First-principles data

[hybrid DFT (HSE06)] 4H-SiC (P63mc), cobalt-on-carbon substitution, 2a site, CN = 4 (Si), d_avg = 1.89 Å: distance from the Co atom to its nearest neighbour, C (charge -1) = 2.04 Å, displacement of the Co atom from the lattice site (charge -1) = 1.60 Å